Simulation summary

amorphous InGaZnO4, O atom (bonded to 2 Ga and 1 Zn; 2.83 Å from the defect) at an O vacancy holding one H (charge -1; as H on metal; the missing O was bonded to 1 In and 3 Ga; nearest metals Ga at 2.0 Å, Ga at 2.2 Å, Ga at 2.5 Å, In at 2.5 Å and In at 2.9 Å) / r²SCAN (remark: such values missed their lab check; a learned potential made the glass; metals trap two of the electrons, and in HSE06 such forms are almost never as stable as charge +1) / nuclear quadrupole coupling constant C_Q of ¹⁷O: 5.12 MHz / electric-field-gradient (EFG) asymmetry η: 0.62